When double perovskite strontium copper tellurate is calculated with r2SCAN+U+rVV10, the D<sub>calc</sub> is 6.18 g/cm3 and the energy above the convex hull of competing phases is -26 meV per atom.

We ran r2SCAN+DMFT at 600 K with a fixed double counting on Mn2VGe (space group Fm-3m) and found that its spectral weight on magnetic ions normalised to the total at the poorer edge of the DMFT energy gap, assigned 0 if there is no gap or a broad band sets it is 0.00 %.

We ran DFT (r2SCAN) on tetragonal diruthenium trisilicide(103) surface (space group P-4c2) (remark: may be polar) and found that its surface energy γ is 2.1 J m⁻².

When CdInAsS (space group R3m) is calculated with DFT (r2SCAN), the bulk modulus K is 58 GPa.